DFT results

trigonal Se, antimony on a lattice site, substituted fraction x = 1/27 by r²SCAN+rVV10 (remark: doubtful) => net μ_spin per cell 0.000 μB, maximum atom-resolved spin moment 0.000 μB
CuAu-ordered InAlAs2 [P-4m2], neutral As vacancy, 32-atom cell by DFT-PBEsol (remark: doubtful) => net μ_spin per cell 0.333 μB, maximum atom-resolved spin moment 0.017 μB
Ga2AlN3 [Imm2], neutral nitrogen vacancy (next to 1 Al and 3 Ga), 30-site supercell by DFT-PBEsol => net μ_spin per cell 1 μB, maximum atom-resolved spin moment 0.054 μB
Al5P2As3 [R3m], neutral aluminum vacancy (site 3 of 5), 70-site supercell by DFT-PBE (remark: doubtful: the moment doesn't fit the electron count, so bands are partly filled on this k-mesh) => net μ_spin per cell 2.852 μB, maximum atom-resolved spin moment 0.263 μB
HfZrO4 [I-4m2], bismuth dopant on a hafnium site, substituted fraction x = 1/5 by mBJ => net μ_spin per cell 1 μB, maximum atom-resolved spin moment 0.175 μB
ZrHf3O8 [P-42m], neutral hafnium vacancy (site 2 of 2), 24-site supercell by DFT-PBEsol => net μ_spin per cell 4 μB, maximum atom-resolved spin moment 0.550 μB
ZnGaInO4 [R3m], neutral interstitial fluorine atom, 28-site supercell by DFT-r2SCAN => net μ_spin per cell 1 μB, maximum atom-resolved spin moment 0.149 μB
PbCdTe2 [R-3m], neutral Cd-on-Te antisite, 28-atom cell by DFT-PBEsol (remark: doubtful: the moment doesn't fit the electron count, so bands are partly filled on this k-mesh) => net μ_spin per cell 0.603 μB, maximum atom-resolved spin moment 0.025 μB
Si3Ge2Sn [P3m1], arsenic dopant on a germanium site (next to 4 Si), 1 in every 8, with +1% equibiaxial strain parallel to (0001) in the ordered crystal's frame by WC (remark: doubtful) => net μ_spin per cell 0.000 μB, maximum atom-resolved spin moment 0.000 μB
marcasite-type RuP2 [Pnnm], cobalt dopant on a ruthenium site, 12.5% Co doping by DFT-PBE (remark: doubtful: the moment doesn't fit the electron count, so bands are partly filled on this k-mesh) => net μ_spin per cell 0.852 μB, maximum atom-resolved spin moment 0.533 μB
Ga2SeS [P-3m1], neutral Ga-on-Se antisite, 32-atom cell by PBE+D3(BJ) (remark: doubtful: the moment doesn't fit the electron count, so bands are partly filled on this k-mesh) => net μ_spin per cell 0.778 μB, maximum atom-resolved spin moment 0.101 μB
CsBrF4 [C2/m], S substituting for Br (site 2 of 2), 1 in 4 by rev-vdW-DF2 => net μ_spin per cell 1 μB, maximum atom-resolved spin moment 0.420 μB
3C-AlN, oxygen dopant on a nitrogen site, substituted fraction x = 1/27 by r²SCAN+D3(BJ)-ATM (remark: doubtful) => net μ_spin per cell 0.333 μB, maximum atom-resolved spin moment 0.001 μB
Ta2O5 [Cmmm], nitrogen dopant on an oxygen site (site 1 of 3), substituted fraction x = 1/20 by DFT-PBE => net μ_spin per cell 1 μB, maximum atom-resolved spin moment 0.674 μB
InZnScO4 [R3m], gallium dopant on a zinc site, substituted fraction x = 1/4 by DFT-PBEsol (remark: doubtful) => net μ_spin per cell 0.125 μB, maximum atom-resolved spin moment 0.014 μB
CdCl2, antimony dopant on a cadmium site in a sheet, 25% Sb doping by DFT-PBEsol => net μ_spin per cell 1 μB, maximum atom-resolved spin moment 0.364 μB
InScSi2O7 [C2], neutral indium interstitial, 33-site supercell by r²SCAN+rVV10 => net μ_spin per cell 1 μB, maximum atom-resolved spin moment 0.075 μB
Pb2ZrTiO6 [I4mm], Ta substituting for Zr, 1 in 4 by DFT-PBEsol (remark: doubtful) => net μ_spin per cell 0.482 μB, maximum atom-resolved spin moment 0.169 μB
Al2B3N5 [Cm], neutral nitrogen vacancy (site 1 of 5), 30-site supercell by r²SCAN+rVV10 => net μ_spin per cell 1 μB, maximum atom-resolved spin moment 0.166 μB
Zn3Mg2O5 [Imm2], copper dopant on a magnesium site, substituted fraction x = 1/6 by r²SCAN+D3(BJ)-ATM => net μ_spin per cell 1 μB, maximum atom-resolved spin moment 0.653 μB
ZrSi4GeN8 [I-4], neutral nitrogen vacancy (next to 2 Si), 28-site supercell by DFT-r2SCAN => net μ_spin per cell 0.999 μB, maximum atom-resolved spin moment 0.157 μB
Al7P2As5 [R3m], neutral aluminum vacancy (site 4 of 7), 56-site supercell by AM05 (remark: doubtful: the moment doesn't fit the electron count, so bands are partly filled on this k-mesh) => net μ_spin per cell 1.222 μB, maximum atom-resolved spin moment 0.234 μB
Li3As [Fm-3m], neutral Li vacancy (next to 8 Li), 64-atom cell by DFT (LDA) (remark: doubtful) => net μ_spin per cell 0.002 μB, maximum atom-resolved spin moment 0.000 μB
Co2NiCu2Al5 [P4mm], Si substituting for Al (site 1 of 5), 20% Si by DFT-PBEsol (remark: doubtful) => net μ_spin per cell 0.231 μB, maximum atom-resolved spin moment 0.326 μB